| Formula | Symmetry | Theory | Electron mass (along b) [m_e] | Electron mass (along a) [m_e] | Electron mass (along c) [m_e] |
|---|---|---|---|---|---|
| Tl$_{2}$FeSnF$_{6}$ (thallium iron tin fluoride) | Pmmn | r²SCAN+U | 0.62 | 0.62 | 3.9 |